DFT results

r2SCAN run on Ag4 F4 S1 [C2/m] finished: Ag–F nearest-neighbor distance = 2.19 Å, Ag–S nearest-neighbor distance = 2.44 Å
r2SCAN+rVV10 run on LaCoIn2Bi [P4/mmm] finished: Co–In nearest-neighbor distance = 2.49 Å, La–Co nearest-neighbor distance = 2.54 Å, La–Bi nearest-neighbor distance = 3.52 Å
r2SCAN+rVV10 run on TlPaCl5 [C2/c] finished: Pa–Cl nearest-neighbor distance = 2.58 Å, Tl–Cl nearest-neighbor distance = 3.19 Å
r2SCAN+U run on Ba1 Mn1 O6 Te1 [P312] finished: Mn–O nearest-neighbor distance = 1.91 Å, Te–O nearest-neighbor distance = 1.93 Å, Ba–O nearest-neighbor distance = 2.69 Å